DFT results

formula	space group	case	method	result
Ti2CrCo	Fm-3m	(110) surface, 4.2 Å film	GGA-PBEsol	DOS near EF (about ±0.2 eV) 1.411 states/eV per atom; spin polarization near the Fermi level -32.32 %; maximum atom-resolved spin moment 2.238 μ_B
GaB2P3	P3m1, no. 156	neutral B-site vacancy (V_B) (site 2 of 4), 48-atom supercell	r²SCAN	mean outward relaxation of the nearest neighbours around the defect 0.068 Å; max. displacement of host atoms 0.111 Å